Calculations on B2 cobalt aluminide (sheared by +3.6% between the [110] and [001] axes) with vdW-DF-cx yield a lowest q = 0 optical phonon frequency ν_opt (minus sign if imaginary) of 313.2 cm-1.
Calculations on KTiO3 (C2/m, monoclinic) (in the KHfO3 lattice) with r²SCAN yield a lowest q = 0 optical phonon frequency ν_opt (minus sign if imaginary) of -128.3 cm-1.
Calculations on Mg6BeSe3Te4 (R3m, rhombohedral) with PET-MAD-S 1.6 (machine-learned potential) yield a lowest q = 0 optical phonon frequency ν_opt (minus sign if imaginary) of 21.66 cm-1.
Calculations on CsNa2Bi (R-3m) with GGA-PBEsol yield a lowest q = 0 optical phonon frequency ν_opt (minus sign if imaginary) of 25.63 cm-1.
With r2SCAN+rVV10, we obtain for ZrSnSe2Te2 (P3m1, trigonal) (in the ZrTiSe2Te2 lattice) a lowest q = 0 optical phonon frequency ν_opt (minus sign if imaginary) of 25.35 cm-1.
With vdW-DF2, we obtain for Zn2Si (Fm-3m, cubic) a lowest q = 0 optical phonon frequency ν_opt (minus sign if imaginary) of 100.4 cm-1.
Calculations on Ag2PbSe2O8 (R-3m, rhombohedral) with GGA-PBEsol yield a lowest q = 0 optical phonon frequency ν_opt (minus sign if imaginary) of -122.0 cm-1, a mean high-frequency relative permittivity of 4.632, a static refractive index n(0) averaged over directions of 2.152 and an extraordinary minus ordinary refractive index of 0.053.
With HSE12s, we obtain for Si3C (P-3m1, trigonal) (under uniaxial strain of +3% in the [11-20] direction, other dimensions fixed) a lowest q = 0 optical phonon frequency ν_opt (minus sign if imaginary) of 88.04 cm-1.
Calculations on BiSbSeTe2 (P2/m, monoclinic) with r2SCAN+D3(BJ) yield a lowest q = 0 optical phonon frequency ν_opt (minus sign if imaginary) of 40.21 cm-1.
With PET-OMat-S (machine-learned potential), we obtain for Ni3S (Cmcm, orthorhombic) (under biaxial strain of +1.5% in the (001) plane) a lowest q = 0 optical phonon frequency ν_opt (minus sign if imaginary) of 90.97 cm-1.
With GGA-PBEsol, we obtain for magnesium orthosilicate (Mg2SiO4) (P-3m1, trigonal) (under uniaxial strain of +2.4% in the [1-100] direction, other dimensions fixed) a lowest q = 0 optical phonon frequency ν_opt (minus sign if imaginary) of 148.0 cm-1, a mean high-frequency relative permittivity of 2.891 and a static refractive index n(0) averaged over directions of 1.700. In experiments on unstrained Mg2SiO4 (olivine), the refractive index is 1.651 (at 589 nm, mean index).
With r²SCAN, we obtain for Heusler TiNi2Sn a lowest q = 0 optical phonon frequency ν_opt (minus sign if imaginary) of 113.6 cm-1.
With rev-vdW-DF2, we obtain for BaAl2Cd2 (I4/mmm, tetragonal) a lowest q = 0 optical phonon frequency ν_opt (minus sign if imaginary) of 35.93 cm-1.
With LDA, we obtain for calcium metatantalate (CaTa2O6) (P4/mmm, tetragonal) a lowest q = 0 optical phonon frequency ν_opt (minus sign if imaginary) of -57.47 cm-1, a mean high-frequency relative permittivity of 5.167, a static refractive index n(0) averaged over directions of 2.273 and an extraordinary minus ordinary refractive index of -0.005.
Calculations on CuNi2Al3 (P4/mmm, tetragonal) with r²SCAN yield a lowest q = 0 optical phonon frequency ν_opt (minus sign if imaginary) of 133.5 cm-1.
With SevenNet-0+D3(BJ) (machine-learned potential), we obtain for lutetium tantalate (LuTaO4) (I41/a, tetragonal) a lowest q = 0 optical phonon frequency ν_opt (minus sign if imaginary) of 71.00 cm-1.